Calculated properties

Formula & Space group & Case & Method & Remark & Result \\
\hline
c-indium sesquioxide & - & Zn on the In site (Zn$_{In}$), In site with 6 O ligands, mean bond length 2.19 Å, net spin moment 2 μB when the charge is +1 and 1 μB when it is 0 & HISS & the same atoms are lower as another defect; this method missed its lab check & E(0/+1) - E$_{VBM}$ 1.02 eV; E$_{CBM}$ - E(0/+1) 2.53 eV \\
monoclinic HfO2 & P21/c & In on Hf's site next to interstitial Cu, in its lowest form at each charge & HSE06 & not checked against measurements & E(0/+1) - E$_{VBM}$ 2.83 eV; pressure coefficient of ε(+1/0) − E$_{V}$ -1 meV/GPa; pressure coefficient of the (+1/0) transition level relative to the conduction band, as depth below the CBM 2 meV/GPa \\
silicon carbodiimide nitride (Si$_{2}$CN$_{4}$) & Aea2 & W on the Si site (W$_{Si}$) & r2SCAN with HSE06 band edges & spin-orbit coupling matters here, and is left out; less sure for a partly filled d or f shell; a charge may not be stable; an unsure finite-size correction; the carriers may be the host's own; the host's gap may be too narrow & E(−3/−2) - E$_{VBM}$ 5.50 eV; E$_{CBM}$ - E(−3/−2) 0.27 eV; E(−4/−3) - E$_{VBM}$ 5.72 eV; E$_{CBM}$ - E(−4/−3) 0.05 eV \\
cubic aluminium arsenide & - & Si on the Al site complexed with an Al vacancy (Si$_{Al}$–V$_{Al}$), energetically preferred configuration in each charge state & r2SCAN & the spin is unsure; not checked against measurements & E(−1/0) - E$_{VBM}$ 0.62 eV; pressure coefficient of ε(0/-1) − E$_{V}$ -10 meV/GPa; pressure coefficient of the (0/-1) transition level relative to the conduction band, as depth below the CBM -9 meV/GPa \\
β-trisilicon tetranitride & - & Mg on the Si site complexed with Mg on the Si site (Mg$_{Si}$–Mg$_{Si}$), energetically preferred configuration in each charge state & r2SCAN & the pair may not be bound; not checked against measurements & E(−3/−2) - E$_{VBM}$ 1.49 eV; pressure coefficient of ε(-2/-3) − E$_{V}$ 27 meV/GPa; pressure coefficient of the (-2/-3) transition level relative to the conduction band, as depth below the CBM -13 meV/GPa \\
rock-salt lead sulphide & - & B on the S site (B$_{S}$) & DD-RSH-CAM & spin-orbit coupling matters here, and is left out; a charge may not be stable; this method missed its lab check & E(−3/+3) - E$_{VBM}$ 0.40 eV; E$_{CBM}$ - E(−3/+3) 0.19 eV \\
alpha-quartz silicon dioxide & P3$_{2}$21 & F on the O site complexed with an O vacancy (F$_{O}$–V$_{O}$), total spin moment of 0 μB in the +1 charge state and 1 μB in the 0 charge state & HISS & this method missed its lab check & E(0/+1) - E$_{VBM}$ 5.81 eV; E$_{CBM}$ - E(0/+1) 3.17 eV \\
tetraboron carbide (B$_{4}$C) & Cm & Au interstitial (Au$_{i}$) & r2SCAN with HSE06 band edges & a lower state may be missing; spin-orbit coupling matters here, and is left out; less sure for a partly filled d or f shell; a charge may not be stable; an unsure finite-size correction; the host's gap may be too narrow & E(+1/+2) - E$_{VBM}$ 0.03 eV; E$_{CBM}$ - E(+1/+2) 3.77 eV \\
luzonite Ga$_{3}$AlAs$_{4}$ & - & Zn on the Ga site (Zn$_{Ga}$), ordered phase of the alloy & r2SCAN with HSE06 band edges + a hydrogenic model with r2SCAN's band mass & this method missed its lab check & E(−1/0) - E$_{VBM}$ 0.04 eV; E$_{CBM}$ - E(−1/0) 1.63 eV \\
HfZrO4 & P-1 & Br on O's site, an ordered alloy, on the 2i site with 1 Hf + 2 Zr + 1 O neighbours at a mean 2.20 Å & DD-RSH-CAM & a lower state may be missing; this method missed its lab check & E(+1/+3) - E$_{VBM}$ 1.68 eV; E$_{CBM}$ - E(+1/+3) 4.84 eV \\
cobalt interstitial in amorphous La$_{2}$O$_{3}$ & - & cell average, taking the minimum-energy configuration from each cell & HSE06 on r2SCAN geometries & not checked against measurements; a learned potential made the glass; charge or spin leaves the guest in some cells; this method may prefer other sites & E(0/+1) - E$_{VBM}$ 3.95 eV \\
rock-salt PbSe & Fm-3m & interstitial As & r2SCAN+rVV10 with HSE06 band edges & a lower state may be missing; spin-orbit coupling matters here, and is left out; this method missed its lab check & E(−1/+1) - E$_{VBM}$ 0.40 eV; E$_{CBM}$ - E(−1/+1) 0.32 eV \\
zirconium orthosilicate (ZrSiO$_{4}$) & I4$_{1}$/amd & Ru interstitial (Ru$_{i}$) & DD-RSH-CAM & a lower state may be missing; less sure for a partly filled d or f shell; this method missed its lab check & E(+3/+4) - E$_{VBM}$ 1.41 eV; E$_{CBM}$ - E(+3/+4) 6.59 eV; E(+2/+3) - E$_{VBM}$ 2.78 eV; E$_{CBM}$ - E(+2/+3) 5.22 eV; E(+1/+2) - E$_{VBM}$ 5.11 eV; E$_{CBM}$ - E(+1/+2) 2.89 eV \\
gallium aluminum arsenide (Ga$_{7}$AlAs$_{8}$) & F$\bar{4}$3m & C interstitial (C$_{i}$), ordered phase of the alloy & DD-RSH-CAM & a lower state may be missing; spin-orbit coupling matters here, and is left out; a charge may not be stable; this method missed its lab check & E(−2/−1) - E$_{VBM}$ 1.61 eV; E$_{CBM}$ - E(−2/−1) 0.10 eV \\
tungstic oxide (WO$_{3}$) & P2$_{1}$/c & Sr on the W site (Sr$_{W}$) & r2SCAN with HSE06 band edges & the host's gap is unsure; the carriers probably lie mostly on the host's atoms & E(−4/−2) - E$_{VBM}$ 1.96 eV; E$_{CBM}$ - E(−4/−2) 1.15 eV \\
wurtzite AlN & P63mc & P on Al's site, net spin 1 μB at charge +1 and 0 μB at charge 0, in a metastable form at charge 0 & HISS & one charge is never the lowest (negative U); this method missed its lab check & E(0/+1) - E$_{VBM}$ 3.97 eV; E$_{CBM}$ - E(0/+1) 2.65 eV \\
cubic Dy2O3 & - & Cu on Dy's site, on the 8a site with 6 O neighbours at a mean 2.28 Å & DD-RSH-CAM & less sure for a partly filled d or f shell; the carriers may be the host's own; a charge may not be stable; the host's gap may be too wide; this method missed its lab check & E(+1/+2) - E$_{VBM}$ 1.37 eV; E$_{CBM}$ - E(+1/+2) 5.35 eV \\
c-elemental silicon & - & substitutional B atom complexed with a substitutional Pt atom (B$_{Si}$–Pt$_{Si}$), energetically preferred configuration in each charge state & DD-r2SCAN & - & E(0/+1) - E$_{VBM}$ 0.28 eV; pressure coefficient of ε(+1/0) − E$_{V}$ -8 meV/GPa; pressure coefficient of the (+1/0) transition level relative to the conduction band, as depth below the CBM -9 meV/GPa \\
zinc-blende gallium(III) phosphide & - & S on the P site complexed with a H interstitial (S$_{P}$–H$_{i}$), energetically preferred configuration in each charge state & DD-r2SCAN & the pair may not be bound; not checked against measurements & E(0/+2) - E$_{VBM}$ 0.62 eV; pressure coefficient of ε(+2/0) − E$_{V}$ -26 meV/GPa; pressure coefficient of the (+2/0) transition level relative to the conduction band, as depth below the CBM 8 meV/GPa \\
carbon (C) & Fd$\bar{3}$m & substitutional Se atom (Se$_{C}$), total spin moment of 1 μB in the +1 charge state and 0 μB in the 0 charge state & HSE06 & - & E(0/+1) - E$_{VBM}$ 3.86 eV; E$_{CBM}$ - E(0/+1) 1.43 eV \\
beta-gallia & - & K on the Ga site (K$_{Ga}$), Ga site with 6 O ligands, mean bond length 2.00 Å, net spin moment 0 μB when the charge is 0 and 1 μB when it is -1 & DD-r2SCAN & one charge is never the lowest (negative U) & E(−1/0) - E$_{VBM}$ 2.06 eV; E$_{CBM}$ - E(−1/0) 3.48 eV \\
wurtzite gallium(III) nitride & P6$_{3}$mc & Ca on the Ga site complexed with P on the N site (Ca$_{Ga}$–P$_{N}$), overall spin moment 1 μB when the defect charge is +2, 0 μB when it is +1, metastable arrangement when it is +2 & HSE06 & it has rearranged away from the named sites; one charge is never the lowest (negative U) & E(+1/+2) - E$_{VBM}$ 0.06 eV; E$_{CBM}$ - E(+1/+2) 3.16 eV \\
HfSiO4 & I41/amd & N on O's site next to Y on Hf's site, in its lowest form at each charge & HSE06 & the pair may not be bound; not checked against measurements & E(−2/−1) - E$_{VBM}$ 3.13 eV; pressure coefficient of ε(-1/-2) − E$_{V}$ 9 meV/GPa; pressure coefficient of the (-1/-2) transition level relative to the conduction band, as depth below the CBM 16 meV/GPa \\
alpha-Al2O3 & R-3c & F on O's site next to Ge on Al's site, in its lowest form at each charge & DD-r2SCAN & the pair may not be bound; its two charges lie on unlike sites or axes; not checked against measurements & E(0/+2) - E$_{VBM}$ 5.94 eV; pressure coefficient of ε(+2/0) − E$_{V}$ 22 meV/GPa; pressure coefficient of the (+2/0) transition level relative to the conduction band, as depth below the CBM 28 meV/GPa \\
wurtzite zinc(II) oxide & - & S on the O site complexed with an O vacancy (S$_{O}$–V$_{O}$), total spin moment of 1 μB in the +1 charge state and 0 μB in the 0 charge state & DD-r2SCAN & one charge is never the lowest (negative U) & E(0/+1) - E$_{VBM}$ 1.94 eV; E$_{CBM}$ - E(0/+1) 1.41 eV \\
gallium aluminum antimonide (GaAlSb$_{2}$) & P$\bar{4}$m2 & W interstitial (W$_{i}$), ordered phase of the alloy & G0W0 from r2SCAN + r2SCAN+rVV10 relaxation energies & a lower state may be missing; spin-orbit coupling matters here, and is left out; less sure for a partly filled d or f shell; not converged with the cell's size; not checked against measurements & E(0/+1) - E$_{VBM}$ 0.56 eV \\
ZB gallium(III) arsenide & - & Ga-on-As antisite defect (Ga$_{As}$), total spin moment of 0 μB in the 0 charge state and 1 μB in the -1 charge state & DD-r2SCAN & the spin is unsure & E(−1/0) - E$_{VBM}$ 0.39 eV; E$_{CBM}$ - E(−1/0) 0.96 eV \\
indium aluminum phosphide (InAl$_{3}$P$_{4}$) & P$\bar{4}$3m & Pt interstitial (Pt$_{i}$), ordered phase of the alloy & r2SCAN with HSE06 band edges & a lower state may be missing; spin-orbit coupling matters here, and is left out; less sure for a partly filled d or f shell; the host's gap may be too narrow & E(0/+1) - E$_{VBM}$ 0.69 eV; E$_{CBM}$ - E(0/+1) 1.71 eV \\
CuAu-I ordered InGaAs$_{2}$ & - & Au on the Ga site (Au$_{Ga}$), total spin moment of 0 μB in the 0 charge state and 1 μB in the -1 charge state & HSE06 & the spin is unsure & E(−1/0) - E$_{VBM}$ 0.31 eV; E$_{CBM}$ - E(−1/0) 0.32 eV \\
α-beryllia & - & Se on the O site (Se$_{O}$) & G0W0 from r2SCAN + r2SCAN relaxation energies & an unsure finite-size correction; the carriers may be the host's own; a charge may not be stable; the host's gap may be too narrow; not converged with the cell's size; not checked against measurements & E(+4/+6) - E$_{VBM}$ 0.92 eV \\
extra cobalt atom in a bond-switched, ordinary-density glassy SiO$_{2}$ model & - & cell average, taking the minimum-energy configuration from each cell & DD-PBE0 on r2SCAN geometries & not checked against measurements; the glass is a bond-switching model & E(+1/+2) - E$_{VBM}$ 5.19 eV; E(−1/+1) - E$_{VBM}$ 7.54 eV \\
Ta on W's site in free-standing monolayer WSe2 (2H) under 2% biaxial compression & - & - & r2SCAN+rVV10 & depends on the cell's size; such values missed their lab check & E(−1/0) - E$_{VBM}$ 0.46 eV; E$_{CBM}$ - E(−1/0) 1.31 eV; position of the 0/-1 defect transition level relative to E$_{vac}$ -4.81 eV \\